Al$_{4}$Pt$_{2}$Rh (R$\bar{3}$m) by r2SCAN meta-GGA => mean Bader charge (Rh) -1.56 e, mean Bader charge (Pt) -3.40 e, mean Bader charge (Al) 2.09 e